{"compound": "monoclinic HfO2", "space_group": "P21/c", "system": "Mg on Hf's site next to interstitial Cu, charge +2, spin 1/2, about C1 symmetry, nucleus: Hf with 7 O at 2.06 to 2.18 Å, 2.17 Å from the atom with the most spin", "method": "DD-PBE0 on HSE06 geometries", "spin density integrated over the atom's Voronoi cell [electrons]": -0.011}
{"compound": "HfZrO4", "space_group": "Pc", "system": "C on O's site next to F on O's site, polar orthorhombic phase, Hf and Zr in alternate (001) planes, charge -2, spin 1/2, on the O site with 1 Hf and 2 Zr at a mean 2.11 Å and the O site with 2 Hf and 2 Zr at a mean 2.19 Å, about C1 symmetry, nucleus: Zr with 7 O at 2.08 to 2.22 Å, 3.31 Å from the atom with the most spin", "method": "DD-PBE0 on HSE06 geometries", "spin density integrated over the atom's Voronoi cell [electrons]": 0.124}
{"compound": "hexagonal lanthanum oxide", "system": "Mn at the La position (MnLa), charge -1, spin 5/2, about C3v symmetry, nucleus: La with 7 O at 2.37 to 2.82 Å, 3.91 Å from the atom with the most spin, mean of 6 alike", "method": "DD-PBE0 on HSE06 geometries", "spin density integrated over the atom's Voronoi cell [electrons]": 0.004}
{"compound": "Si (silicon)", "system": "Pt–Zn defect pair (PtSi–ZnSi), charge -1, spin 1/2, about Cs symmetry, nucleus: Si with 4 Si at 2.35 to 2.36 Å, 5.9 Å from the atom with the most spin, mean of 2 alike", "method": "PBEsol on HSE06 geometries", "remark": "sensitive to the k-mesh", "spin density integrated over the atom's Voronoi cell [electrons]": 0.014}